HSE06 with spin-orbit coupling run on Si5Se6 in No. 216 finished: calculated bandgap energy = 2.05 eV
GW (G0W0@r²SCAN) run on zinc-blende AlP in F-43m finished: calculated bandgap energy = 2.64 eV; vs observed: band gap = 2.45 eV (300 K)
r²SCAN+rVV10 run on ZnSnO2 in Pnnm finished: calculated bandgap energy = 1.57 eV
r²SCAN+rVV10 run on orthorhombic silicon diarsenide in No. 55 finished: calculated bandgap energy = 1.17 eV
r²SCAN+rVV10 run on BaSr2Pt3H12 in No. 15 finished: calculated bandgap energy = 2.65 eV
DFT (r2SCAN) run on BiAl2S4 in No. 126 finished: calculated bandgap energy = 2.97 eV
hybrid DFT (HSE06) run on Ag3CuZnBeSi2Se7S in No. 1 finished: calculated bandgap energy = 2.26 eV
hybrid DFT (HSE06) run on PbSnSe2 in No. 14 finished: calculated bandgap energy = 1.19 eV
DFT (r2SCAN) run on ZrCuZn2 in No. 225 finished: calculated bandgap energy = 0.00 eV
DD-RSH-CAM with spin-orbit coupling run on CsBiSc2O6 in No. 148 finished: calculated bandgap energy = 5.67 eV
HSEsol run on AgNiCoO4 in No. 33 finished: calculated bandgap energy = 2.22 eV
hybrid DFT (HSE06) run on K3Na2LiAsP17 in No. 1 finished: calculated bandgap energy = 2.25 eV
hybrid DFT (HSE06) run on Sr4BiO7 in P21 finished: calculated bandgap energy = 2.40 eV
r²SCAN+rVV10 run on BSeCl in P63mc finished: calculated bandgap energy = 2.82 eV
hybrid DFT (HSE06) run on PbInSeI in No. 11 finished: calculated bandgap energy = 0.68 eV
DFT (r2SCAN) run on MoAlB4 in No. 191 finished: calculated bandgap energy = 0.00 eV